Simulation summary

We ran PBEsol ΔSCF on r²SCAN+rVV10 geometries on a Br atom (in BBr2; bonded to B; one of 2 alike) of the adsorbed product of the step O-H* + BBr3 → O-BBr2* + HBr on low-cristobalite SiO2 (101) facet terminated by single silanols at 4.9/nm² (adsorption density 0.61 nm⁻²) (remark: its lab check passed, but had no case like this; the product may have lower forms) and found that its Br 3d5/2 binding energy (referenced to the vacuum level of the adsorbate-free surface, calibrated to one measured line) is 75.82 eV.
We ran RPBE ΔSCF on r²SCAN+rVV10 geometries on a Br atom (bonded to Si) of intact adsorbed SiBr4 on bare Ru(0001) (coverage 0.99 per nm²) (remark: its lab check passed, but had no case like this; at best metastable, as a reacted form is lower; a charge-transfer final state, so the main line may lie higher) and found that its Br 3d5/2 core-level binding energy relative to E_F (calibrated against one experimental peak) is 69.92 eV.
When a Br atom (in Br2Ti; bonded to Ti; accepting an H bond from O; one of 2 alike) of the adsorbed product of the step O-H* + O-TiBr3* → (O)2TiBr2* + HBr (earlier: TiBr4 binds at O-H and loses Br as HBr) on surface-hydroxylated anatase TiO2(001) (4.7 OH_t/nm²) (adsorption density 0.78 nm⁻²) is calculated with r²SCAN ΔSCF on r²SCAN+rVV10 geometries (remark: its lab check passed, but had no case like this; the real surface's full reconstruction is left out; the product may have lower forms), the Br 3d5/2 binding energy (referenced to the vacuum level of the adsorbate-free surface, calibrated to one measured line) is 74.68 eV.